- Ga1 Sc3 Zn1 (space group Cmcm): DFT (r2SCAN) (remark: metallic, and in good metals electrons carry most of the heat) ratio of bulk modulus to shear modulus 1.61, speed of longitudinal sound waves 5.56 km s⁻¹, sound velocity vT (shear mode) 3.24 km s⁻¹, average sound velocity 3.60 km s⁻¹, Debye temperature TD 395 K, amorphous limit of the lattice thermal conductivity 0.91 W/mK
- Sm2Cr2C3 (space group C2/m): DFT (r2SCAN) (remark: metallic, and in good metals electrons carry most of the heat) ratio of bulk modulus to shear modulus 2.23, speed of longitudinal sound waves 5.59 km s⁻¹, sound velocity vT (shear mode) 2.96 km s⁻¹, average sound velocity 3.31 km s⁻¹, Debye temperature TD 408 K, amorphous limit of the lattice thermal conductivity 1.1 W/mK